Simulation summary

At the r2SCAN level, W at the Σ7 (21-30)[0001] symmetric tilt grain boundary in hcp Ru (one solute atom per 0.61 nm²) (remark: not checked against measurements; the host has moments that may be an artifact) shows an E_seg^FS (substitutional site in bulk Ru → as-cleaved surface site, negative = bound) of 0.16 eV.